DFT results

rev-vdW-DF2 gives RuO₄ adsorbate on the clean (111) surface of rhodium (1.01 intact molecules per nm²) (remark: the same calculation in r2SCAN+rVV10 missed its lab check; partly dissociated, with a bond stretched by over 18%; at best metastable, as a reacted form is lower in r2SCAN+rVV10) an adsorption energy, negative when adsorption is favourable of -2.86 eV.